w-AlN, carbon–beryllium complex (C$_{\mathrm{N}}$–Be$_{\mathrm{Al}}$), in its lowest form at each charge
functional: HSE
remark: the pair may not be bound; not checked against measurements
P$_{min}$ (q = -2, E$_{F}$ at VBM), lowest principal value of the elastic dipole tensor P$_{ij}$ (P > 0 for expansion): -11.9 eV
intermediate principal value of the elastic dipole tensor (positive = expansive) for charge state -2, Fermi level at the VBM: 9.2 eV
highest principal component of the elastic dipole tensor, P$_{max}$ (charge state -2, Fermi level at the valence band maximum, positive for expansion of the host): 9.5 eV

a-InGaZnO$_{4}$ (6.9 OH/nm²), band of the O-H stretch of hydrogen-bonded OH bonded to Si (one mode per cell) at the reacting site after the step O-SiH2(NEt2)* + H2O → O-SiH2(OH)* + HNEt2 (earlier: SiH2(NEt2)2 binds at O-H and loses NEt2 as HNEt2), 1.2 nm² cell
functional: GGA-PBEsol
remark: one small patch, and a learned potential made the glass; the product may have lower forms
⟨d⟩ of the stretching bonds: 1.027 angstrom

bare Mo(110), C atom (in C2H6Al; bonded to 3 H and Al) of the adsorbed product of the step AlHMe2 → AlMe2* + H*, coverage 0.89 per nm²
functional: r²SCAN ΔSCF on r²SCAN+rVV10 geometries
remark: not checked against measurements; the product may have lower forms
core-level C 1s binding-energy shift (relative to C bonded to 3 H and Al in gaseous AlHMe2, after adding the adsorbate-free surface's work function): -1.71 eV
initial-state part of the C 1s shift (relative to C bonded to 3 H and Al in gaseous AlHMe2, after adding the adsorbate-free surface's work function): 0.42 eV
final-state (screening) part of the C 1s shift (relative to C bonded to 3 H and Al in gaseous AlHMe2, after adding the adsorbate-free surface's work function): -2.13 eV

W(110)-(2×1) with 0.5 ML of O in threefold hollow sites, surface W atom (bonded to 2 O and 10 W, and to N of the adsorbate; 1.0 Å below the adsorbate-free surface's top heavy atom) beside the adsorbed product of the step Hf(NMe2)4 → Hf(NMe2)3* + NMe2*, coverage 0.88 per nm²
functional: RPBE ΔSCF on r²SCAN+rVV10 geometries
remark: its lab check passed, but had no case like this; the product may have lower forms
W 4f7/2 BE (vs. E$_{F}$, one-point calibration to experiment): 31.88 eV
W 4f7/2 CLS relative to the substrate component: 0.49 eV

InAlP2 in P-4m2, Rh on Al's site
functional: HSE
remark: a charge may not be stable
maximum stable charge state: 2 e

clean GaSb (110), reaction Al (adatom) + Ga (top layer) → Al (top layer) + Ga (adatom) (incorporation of an adatom), 1.58 nm² cell
functional: r²SCAN+rVV10
Bader charge of Al as an adatom: 0.86 e
Bader charge of the Al atom in the top layer: 1.48 e

N on O's site near the interface of amorphous Al2O3 on amorphous In3GaZn2O8, 5.3 Å into the amorphous Al2O3 from interface 1, at a site bonded to 4 Al, Fermi level at the VBM of amorphous In3GaZn2O8, against N2 molecules and O2 molecules
functional: HISS
remark: one site in one model; not checked against measurements
E$_{form}$(q = +1): 3.36 eV
E$_{form}$(q = 0): 5.27 eV
E$_{form}$(q = -1): 7.87 eV

(0001)-oriented beta-Si$_{3}$N$_{4}$ with surface concentrations of 6.0 NH$_{2}$/nm2 and 6.0 NH/nm2, reaction N-H* + Pt(MeCp)Me3 → N-Pt(MeCp)Me2* + CH4 (first ligand exchange), 1.50 nm² cell
functional: RPBE//r²SCAN+rVV10
remark: r2SCAN+rVV10 missed its lab check on barriers
energy barrier relative to the adsorbed reactants: 2.48 eV
E(TS) − E(separated reactants): 2.84 eV
reverse barrier height measured from the adsorbed product state: 1.63 eV
overall barrier height including desorption, max(E$_{j}$ − E$_{i}$) over all states i and later states j: 2.84 eV

SiO$_{2}$ on (11$\bar{2}$0) 4H-SiC, Si atom (bonded to 1 H at 1.46 Å, 2 O at 1.63 to 1.64 Å and 1 C at 1.88 Å; 1.7 Å from the defect's centre; 0.7 Å into the amorphous SiO2 from the interface) at an O vacancy (charge +2; 1.7 Å into the amorphous SiO2 from the interface) in a stack
functional: HSE
remark: one small model of the interface; a bond of the stack has broken
IAO partial charge on Si in the ground state: 1.36 e

Sc–O bond cleavage in Sc(OH)$_{2}$(H$_{2}$O)-OSc(OH)$_{2}$(H$_{2}$O) (a cluster model of Sc$_{2}$O$_{3}$) by HF together with H$_{3}$O⁺ in aqueous solution, 3 further explicit waters, etchant at 1 mol/L, its parts already together, a path on which the metal first binds the new group
functional: PBE0-D3(BJ)/SMD//B3LYP-D4
remark: this method missed its lab check; includes the metal's uptake of water; the metal may hold too few waters; forms with a further bridge, which can be much lower, were left out
free energy of the pre-reaction complex with respect to the isolated reactants at 25 °C: -140.9 kJ/mol
free energy of the Sc–F bond-forming transition state TS1 relative to the isolated reactants at 25 °C: -120.5 kJ/mol
Gibbs energy ΔG of the post-reactive complex relative to the reactants at infinite separation (25 °C): -157.6 kJ/mol

amorphous Ga$_{2}$O$_{3}$, O atom (bonded to 3 Ga; 2.75 Å from the defect) at an O vacancy (charge 0; the missing O was bonded to 3 Ga; nearest metals Ga at 1.4 Å, Ga at 1.7 Å, Ga at 2.5 Å, Ga at 3.3 Å and Ga at 3.4 Å)
functional: LAK on r²SCAN geometries
remark: such values missed their lab check; a learned potential made the glass
¹⁷O quadrupole coupling constant (C_Q): 4.97 MHz

a single Pt adatom on Nb(100)
functional: transition-state theory on PBEsol with r²SCAN+rVV10's prefactor
remark: the same calculation in r2SCAN+rVV10 missed its lab check on barriers; the prefactor is assumed, and may be tenfold off
k$_{ex}$ per path, adatom ↔ surface atom (T = 25 °C): 4.5e-09 s⁻¹
k$_{ex}$ per path, adatom ↔ surface atom (T = 100 °C): 6.3e-05 s⁻¹
k$_{ex}$ per path, adatom ↔ surface atom (T = 250 °C): 3.4 s⁻¹
k$_{ex}$ per path, adatom ↔ surface atom (T = 400 °C): 1400 s⁻¹

α-Al2O3 in R-3c, La on Al's site next to Si on Al's site, charge +1, atom: O with 1 Si at 1.81 Å and 3 Al at 1.89 to 2.07 Å, 1.8 Å from the defect
functional: HSE06 ΔSCF on r²SCAN geometries
remark: such values missed their lab check
binding-energy shift of the O 1s photoemission peak from its position in the defect-free material: 0.59 eV

amorphous InZnO_x (In/Zn = 1/2), Zn atom (neighbours O at 1.86, 1.88 and 1.93 Å; nearest metal Zn at 2.86 Å; 2.34 Å from the defect) at an O vacancy (charge +2; the missing O was bonded to 2 In and 2 Zn; nearest metals Zn at 2.1 Å, Zn at 2.3 Å, In at 2.4 Å, In at 2.4 Å and Zn at 2.8 Å)
functional: LAK ΔSCF on r²SCAN geometries
remark: not checked against measurements; a learned potential made the glass; includes a lasting rearrangement of the glass; without the cell's charged background, about 0.2 eV higher per unit of positive charge
E$_{B}$(Zn 2p) − ⟨E$_{B}$(Zn 2p, defect-free film)⟩: 0.82 eV

LiF surface with (100) orientation, reaction Li* + N2H4(g) → Li(N2H4)* at a top Li atom (originally bonded to 5 F), 1.18 nm² cell
functional: RPBE//r²SCAN+rVV10
remark: not checked against measurements
reaction energy of the ligand's uptake: -0.03 eV

wurtzite GaN with Be on 16.7% of the cation sites and Ge on 16.7% of the cation sites, stress-free, one quasi-random Ga32Be8Ge8N48 cell
functional: r²SCAN
remark: not checked against measurements
longitudinal acoustic velocity along c (open circuit): 8.36 km s⁻¹

m-O$_{2}$Zr, carbon at an interstitial site (C$_{\mathrm{i}}$), net spin 0 μB at charge +4 and 1 μB at charge +3, in a metastable form at charge +3
functional: HISS
remark: one charge is never the lowest (negative U); this method missed its lab check
trap level E$_{t}$ − E$_{v}$ (4+/3+): 3.66 eV
trap depth E$_{c}$ − E$_{t}$ (4+/3+): 2.48 eV

monoclinic HfO$_{2}$ in P2$_{1}$/c, No. 14, titanium–indium complex (Ti$_{\mathrm{Hf}}$–In$_{\mathrm{Hf}}$), in its lowest form at each charge
functional: HSE
remark: the pair may not be bound; its two charges lie on unlike sites or axes; not checked against measurements
trap level E$_{t}$ − E$_{v}$ (2-/3-): 5.48 eV
shift per unit pressure of the (-2/-3) defect level measured from the valence band edge, E$_{T}$ − E$_{V}$: 34 meV/GPa
pressure coefficient of the (-2/-3) transition level relative to the conduction band, as depth below the CBM: -33 meV/GPa

RuSi in Pm$\bar{3}$m, No. 221, under a constant hydrostatic pressure of 8 GPa, in shear on (110) along [001], other stresses relaxed, stress and strain counted from the hydrostatic state
functional: GGA-PBEsol
remark: past the first instability in r2SCAN
τ$_{true}$ at shear strain γ = 35%: 19.8 GPa
τ$_{true}$ at shear strain γ = 38.5%: 19.5 GPa

bare InAs (110) substrate, C atom (in C6H18HfN3; bonded to 3 H and N; one of 6 alike) of the adsorbed product of the step Hf(NMe2)4 → Hf(NMe2)3* + NMe2*, coverage 0.64 per nm²
functional: PBEsol ΔSCF on r²SCAN+rVV10 geometries
remark: not checked against measurements; the product may have lower forms
C 1s binding-energy shift relative to gas-phase Hf(NMe2)4 (C bonded to 3 H and N), averaged over 8 atoms of this kind: -0.57 eV

HfO$_{4}$Zr in Pc, No. 7, tungsten–magnesium complex (W$_{\mathrm{Hf}}$–Mg$_{\mathrm{Hf}}$), polar orthorhombic phase, Hf and Zr in alternate (001) planes, charge +1, spin 1/2, about C1 symmetry, nucleus: O with 2 Hf at 2.02 to 2.20 Å and 1 Zr at 2.16 Å, 2.64 Å from the atom with the most spin
functional: PBEsol on HSE06 geometries
isotropic hyperfine interaction with the oxygen-17 nucleus: -7.25 MHz
¹⁷O anisotropic hfi parameter (A∥ − a)/2: -15.4 MHz
nuclear quadrupole coupling constant of ¹⁷O: 1.58 MHz
site spin magnetisation (Voronoi-cell integration): 0.097 electrons

4H-SiC in P63mc, Mg on Si's site next to N on C's site, 4H polytype, charge 0, spin 1/2, on the hexagonal site of C and the quasi-cubic site of Si, about C1 symmetry, nucleus: Si with 4 C at 1.85 to 1.89 Å, 1.85 Å from the atom with the most spin
functional: r²SCAN on HSE06 geometries
remark: the isotropic part lacks core polarization
²⁹Si a$_{iso}$: 26.3 MHz
²⁹Si dipolar hyperfine coupling T (A∥ = a$_{iso}$ + 2T): 0.57 MHz

bare WC(0001), ending in W, ordered monolayer of the amine C8H19N (R-NH2 → RNH2*, R = octyl), 4.55 molecules per nm², 1 per cell
functional: rev-vdW-DF2
N$_{gauche}$ in the tails: 0 per cell
average number of bonds to the surface: 1 per molecule
adsorbate nitrogen to surface tungsten bond length: 2.33 angstrom

thermal AB-cycle ALD of MoSi$_{2}$ (A = MoF$_{6}$, B = Si$_{2}$H$_{6}$) on Si-terminated tetragonal MoSi$_{2}$(112), doses: 10 Pa for 2 s then 100 Pa for 10 s, with 5 s purges
functional: a mean-field microkinetic model on r²SCAN+rVV10//rev-vdW-DF2 (worse than guessing on published processes)
remark: this model missed its lab check; some by-products' volatility is assumed; saturation is unsure, as dense layers rebuild the surface; self-limited growth, off the film's composition
net Si gain per ALD cycle at a substrate temperature of 200 °C: 0.078 atoms/nm²

gaseous CrCp(CO)2(NO), name: dicarbonyl(cyclopentadienyl)(nitrosyl)chromium
functional: G0W0@ωB97X-D3(BJ)//ωB97X-D3(BJ)
remark: not checked against measurements
binding energy of occupied level 7, counted from the highest, with levels of like energy grouped: 14.3 eV
binding energy of occupied level 8, counted from the highest, with levels of like energy grouped: 14.4 eV
binding energy of occupied level 9, counted from the highest, with levels of like energy grouped: 15.3 eV
binding energy of occupied level 10, counted from the highest, with levels of like energy grouped: 15.7 eV
binding energy of occupied level 11, counted from the highest, with levels of like energy grouped: 16.6 eV
binding energy of occupied level 12, counted from the highest, with levels of like energy grouped: 18.1 eV

a single Hf adatom at a close-packed step of Ta(110)
functional: transition-state theory on PBEsol
remark: the same calculation in r2SCAN+rVV10 missed its lab check on barriers
per-path rate constant for adatom hopping on the terrace at 25 °C: 2.1e+06 s⁻¹
per-path rate constant for adatom hopping on the terrace at 100 °C: 3.1e+07 s⁻¹
per-path rate constant for adatom hopping on the terrace at 250 °C: 6.7e+08 s⁻¹
per-path rate constant for adatom hopping on the terrace at 400 °C: 3.6e+09 s⁻¹

a-Nb$_{2}$O$_{5}$, reaction Nb-O + HCl → Nb-Cl + H-O of one molecule with one Nb-O bond, at one 1.79 Å bond picked for a low transition state, with the attacked Nb bonded to 6 O, and the leaving O to 2 Nb at an angle of 144° to the bond
functional: r²SCAN+rVV10
remark: a learned potential made the glass; other bonds change too; the molecule falls apart with no barrier; the attacked bond doesn't fully break
ZPE correction to the reaction energy (from the gas-phase molecule and pristine glass): 0.15 eV

hydroxylated bixbyite In2O3(111), with 3.4 bridging OH per nm², reaction OH* + MeOH → OMe* + H2O (surface group's replacement), 1.78 nm² cell
functional: r²SCAN+rVV10
remark: not checked against measurements
adsorption energy of the reactant before it reacts (negative values mean binding): -1.21 eV
E(separated products) − E(separated reactants): -0.05 eV
ΔE$_{rxn}$ from the separated reactants to the adsorbed products, prior to desorption: -0.87 eV
desorption energy of the volatile product: 0.82 eV

rutile O$_{2}$Sn, indium substitutional on tin (In$_{\mathrm{Sn}}$), charge 0, spin 1/2, about Cs symmetry, nucleus: In with 6 O at 2.09 to 2.29 Å, part of the defect, 2.29 Å from the atom with the most spin
functional: HSE
e²Qq/h of ¹¹⁵In: 158 MHz
EFG asymmetry parameter η: 0.17
site spin magnetisation (Voronoi-cell integration): -0.004 electrons
spin-up minus spin-down s occupation in the atom's PAW sphere: -0.002 electrons
atomic p spin population ρ$_{p}$ (PAW sphere): -0.004 electrons
d-orbital spin population in the atom's PAW sphere: -0.001 electrons

clean germanium (111) surface with a 2×2 array of adatoms, reaction GeCl4(g) → GeCl3* + Cl* (dissociative adsorption; GeCl3 goes to the Ge rest atom and Cl to the Ge adatom) at an adatom and the nearest rest atom (bare Ge and bare Ge), 1.66 nm² cell
functional: rev-vdW-DF2//r²SCAN+rVV10
remark: r2SCAN+rVV10 missed its lab check on barriers; the saddle may be that of another motion
activation barrier relative to the adsorbed state: 0.00 eV
apparent barrier referenced to separated reactants: -0.50 eV
backward reaction barrier: 1.26 eV
energetic span of the reaction path (largest rise from any state to a later one): 0.00 eV

wurtzite GaN in P6$_{3}$mc, No. 186, beryllium substitutional on gallium (Be$_{\mathrm{Ga}}$), charge 0, spin 1/2, about C3v symmetry, nucleus: Ga with 4 N at 1.94 to 1.95 Å, 4.37 Å from the atom with the most spin, mean of 6 alike
functional: PBEsol on HSE06 geometries
remark: the isotropic part lacks core polarization
Fermi contact term for ⁶⁹Ga: -8.05 MHz
b(⁶⁹Ga) (axial hf term, A∥ = a + 2b): 0.93 MHz

amorphous InGaO_x (In/Ga = 3/1), O atom (neighbours In at 2.12 Å (which has 5 O), In at 2.22 Å (6 O), In at 2.26 Å (6 O), In at 2.26 Å (6 O); 2.33 Å from the defect) at an O vacancy (charge +2; the missing O was bonded to 2 In and 1 Ga; nearest metals Ga at 2.3 Å, In at 2.5 Å, In at 2.5 Å, Ga at 2.6 Å and In at 2.9 Å)
functional: HSE06 on r²SCAN geometries
remark: such values missed their lab check; a learned potential made the glass
¹⁷O quadrupole coupling constant (C_Q): -1.45 MHz
EFG asymmetry parameter η: 0.45